neptunium trisulfide (P21/m, #11) | r2SCAN+rVV10 | neptunium site moment: 2.97 μB
Hg2GeSe4 (I-4, #82) | r2SCAN+rVV10 | electron density-of-states effective mass: 0.096 m_e | conduction-band effective DOS at 300 K: 7.5e+17 cm⁻³ | gap to the next-higher conduction band: 1.51 eV | effective mass (holes): 0.68 m_e | hole density-of-states effective mass: 1.6 m_e | effective DOS Nv (T = 300 K): 5.1e+19 cm⁻³
Li2Ag3OsO6 (C2/m, #12) | r²SCAN | avg. spin mag. moment per Os (own + induced): 0.72 μB
Y6C2Se2S (C2/m, #12) | r²SCAN | elastic constant C46: 14.5 GPa
CsP4H7 (P1, #1) | HSE | computed minimum direct band gap: 2.99 eV | computed Eg (with SOC): 2.79 eV
C20H14N4 (P-1, #2) | HSE | computed minimum direct band gap: 2.79 eV | computed Eg (with SOC): 2.67 eV
C10H12Nd2O14 (P-1, #2) | r2SCAN+rVV10 | electron density-of-states effective mass: 18 m_e | conduction-band effective DOS at 300 K: 2e+21 cm⁻³ | gap to the next-higher conduction band: 0.96 eV | effective mass (holes): 5.9 m_e | hole density-of-states effective mass: 7.3 m_e | effective DOS Nv (T = 300 K): 5e+20 cm⁻³
Ti3GaCN (P-3m1, #164) | r²SCAN | n(C 2p) per atom summed over filled states: 3.3 | occupied C 2p band centre relative to EF: -3.37 eV | n(N 2p) per atom summed over filled states: 4.2 | occupied N 2p band centre relative to EF: -5.66 eV